Computed values

At the SevenNet-0 (machine-learned potential) level, cubic Sr4Au4BiSb3 [P-43m, #215] (remark: without LO-TO splitting) shows a top zone-centre optical mode of 124 cm⁻¹. At the GGA-PBEsol level, cubic Cs2RbPF6 [Fm-3m, #225] (remark: without LO-TO splitting) shows a top zone-centre optical mode of 470 cm⁻¹.